First-principles data

At the PET-OMat-S (machine-learned potential) level, As₂SZn₄ (space group P4/mmm, tetragonal) shows a heat of formation of 0.0 eV per atom. According to DFT-PBEsol, PtTe₂ (platinum ditelluride) (space group P3̄m1, trigonal) (remark: doubtful: it includes the strain energy of another functional's geometry) has a heat of formation of -0.4 eV per atom. Experiment gives it a formation enthalpy of -14 kcal/mol, or -0.202 eV/atom (298 K). According to DFT (LDA), Se₁₀Ti₄Zr (space group P3̄m1, trigonal) (remark: doubtful: it includes the strain energy of another functional's geometry) has a heat of formation of -1.2 eV per atom. At the DFT-PBEsol level, LuMn₄Tb (space group F4̄3m, cubic) shows a heat of formation of 0.0 eV per atom. According to SevenNet-l3i5 (machine-learned potential), CoNiRu₂ (space group P2/m, monoclinic) has a heat of formation of 0.2 eV per atom. According to r2SCAN+rVV10, AsPRu₂Ti₂ (space group P6̄, hexagonal) (remark: doubtful: it includes the strain energy of another functional's geometry) has a heat of formation of -0.9 eV per atom. According to MACE-MPA-0 (machine-learned potential), BInP₂ (space group P4̄m2, tetragonal) has a heat of formation of 0.0 eV per atom. At the PET-MAD-S 1.6 (machine-learned potential) level, CSi₇ (space group P3m1, trigonal) shows a heat of formation of 0.2 eV per atom. At the DFT-PBE level, HNaO₅Ti₂ (space group Cm, monoclinic) (remark: doubtful: it includes the strain energy of another functional's geometry) shows a heat of formation of -2.4 eV per atom. At the DFT (LDA) level, InNiSn₂ (space group P6̄m2, hexagonal) shows a heat of formation of 0.0 eV per atom. At the PET-MAD-S 1.6 (machine-learned potential) level, PbSe₂Zn (space group P3m1, trigonal) shows a heat of formation of -0.6 eV per atom. At the DFT-PBE level, WP (tungsten monophosphide) (space group P6₃/mmc, hexagonal) shows a heat of formation of 0.3 eV per atom. According to DFT-PBE, FH₆NaO₆Te (space group R3, rhombohedral) has a heat of formation of -1.2 eV per atom. At the MACE-MPA-0 (machine-learned potential) level, GeSi3O8 (space group Immm) shows a heat of formation of -2.5 eV per atom. At the PET-MAD-S 1.6 (machine-learned potential) level, MoSeTe (space group Imm2) (Imm2 order with 65% unlike pairs) (remark: doubtful: it includes the strain energy of another functional's geometry) shows a heat of formation of -0.5 eV per atom. According to DFT-PBEsol, LiMnPO₄ (lithium manganese(II) phosphate) (space group R3̄, rhombohedral) (remark: not the ground state) has a heat of formation of -2.1 eV per atom. At the DFT-PBE level, Co₃F₈Zn (space group P2/m, monoclinic) shows a heat of formation of -1.9 eV per atom. At the TPSS level, spinel MnO₄Rh₂ (remark: doubtful: it includes the strain energy of another functional's geometry) shows a heat of formation of -1.0 eV per atom. According to DFT-r2SCAN, HfS₄Ti (space group I4̄m2, tetragonal) has a heat of formation of -1.5 eV per atom. According to r2SCAN+rVV10, Ag2PbBiI (space group P3m1) has a heat of formation of -0.1 eV per atom. At the PET-MAD-S 1.6 (machine-learned potential) level, P₂S₆Zr (space group Fdd2, orthorhombic) shows a heat of formation of -0.8 eV per atom. At the MACE-MPA-0 (machine-learned potential) level, CoIrNiSi₆ (space group Imm2, orthorhombic) shows a heat of formation of -0.5 eV per atom. At the DFT-PBE level, Sc2BSi2 (space group I4/mmm) shows a heat of formation of -0.1 eV per atom. According to DFT-PBEsol, O₆Pb₂SnTi (space group I4mm, tetragonal) (remark: doubtful: it includes the strain energy of another functional's geometry) has a heat of formation of -1.9 eV per atom.